Calculated properties

an N dangling bond (backed by two Si) with added F near the interface of Si3N4 on Si(001), 0.4 Å into the amorphous Si3N4 from interface 1 / r2SCAN (remark: one site in one model; the defect moves or rebonds away from this site; the site was built around H, so may be tight; a lower structure may be missing; its depth differs with its charge; not checked against measurements) / binding energy (positive if bound) relative to interstitial F 4.5 Å into the amorphous Si3N4 (Fermi level at the VBM of Si): -2.32 eV / binding energy (positive if bound) relative to interstitial F 4.5 Å into the amorphous Si3N4 (Fermi level at mid-gap of Si): -2.73 eV / binding energy (positive if bound) relative to interstitial F 4.5 Å into the amorphous Si3N4 (Fermi level at the CBM of Si): -3.49 eV